First-principles data

bare (100) face of TiN, inhibitor layer of trimethoxy(phenyl)silane (bound by SiPh(OMe)3 → SiC8H11O2* + CH3O*), A = 1.78 nm² per cell; r²SCAN+rVV10 (remark: this method missed its lab check on layers' densities and losses; the full layer's count is a toss-up); saturation coverage θ_sat (filled until no sites remain or further molecules gain over 0.5 eV less than the first) 1.7 molecules per nm²
amorphous Al2O3 with 7.2×10¹⁴ OH/cm², inhibitor layer of butylphosphonic acid (bound by BuPO3H2 + OH* → PC4H10O3* + H2O), A = 1.11 nm² per cell; r²SCAN+rVV10 (remark: this method missed its lab check on layers' densities and losses; one patch of a glass that a learned potential made; the slab has a lower form); saturation coverage θ_sat (filled until no sites remain or further molecules gain over 1.2 eV less than the first) 5.4 molecules per nm²
amorphous HfO2 with 6.7 OH per nm², inhibitor layer of pivalic acid (bound by tBuCOOH + OH* → C5H9O2* + H2O), 1.19 nm² cell; rev-vdW-DF2//r²SCAN+rVV10 (remark: r2SCAN+rVV10 missed its lab check on layers' densities and losses; one patch of a glass that a learned potential made); saturation coverage θ_sat (filled until no sites remain or further molecules gain over 1.0 eV less than the first) 3.3 molecules per nm²
pristine Pt(111), inhibitor layer of (dimethylamino)trimethylsilane (bound by SiMe3(NMe2) → SiC5H14N* + ½ H2), A = 1.67 nm² per cell; rev-vdW-DF2//r²SCAN+rVV10 (remark: r2SCAN+rVV10 missed its lab check on layers' densities and losses); saturation coverage θ_sat (filled until no sites remain or further molecules gain over 0.8 eV less than the first) 1.8 molecules per nm²
pristine Ru(0001), inhibitor layer of (dimethylamino)dimethyl(3,3,3-trifluoropropyl)silane (bound by SiMe2(C2H4CF3)(NMe2) → SiC7H15NF3* + ½ H2), A = 1.57 nm² per cell; RPBE//r²SCAN+rVV10 (remark: r2SCAN+rVV10 missed its lab check on layers' densities and losses); saturation coverage θ_sat (filled until no sites remain or further molecules gain over 1.3 eV less than the first) 1.9 molecules per nm²
amorphous Si3N4 film surface with NH2 and NH site densities of 4.3 and 4.3 nm⁻², respectively, inhibitor layer of hexanethiol (bound by HexSH → C6H13S* + H*, opening a bond of the surface), A = 1.16 nm² per cell; ωB97M-V//r²SCAN+rVV10 (remark: r2SCAN+rVV10 missed its lab check on layers' densities and losses; one patch of a glass that a learned potential made; sensitive to the site; the slab has a lower form; this layer may not form); saturation coverage θ_sat (filled until no sites remain or further molecules gain over 1.0 eV less than the first) 2.6 molecules per nm²
amorphous SiO2 with 4.1×10¹⁴ OH/cm², inhibitor layer of (3-aminopropyl)triethoxysilane (bound by APTES + H* → SiC7H18NO2* + C2H6O), A = 1.45 nm² per cell; r²SCAN+rVV10 (remark: this method missed its lab check on layers' densities and losses; one patch of a glass that a learned potential made; the slab has a lower form); saturation coverage θ_sat (filled until no sites remain or further molecules gain over 0.6 eV less than the first) 1.4 molecules per nm²
pristine W(110), inhibitor layer of HCOOH (bound by HCOOH → CHO2* + ½ H2), A = 1.48 nm² per cell; r²SCAN+rVV10 (remark: this method missed its lab check on layers' densities and losses; the full layer is bonded otherwise than a lone molecule); saturation coverage θ_sat (filled until no sites remain or further molecules gain over 1.8 eV less than the first) 7.4 molecules per nm²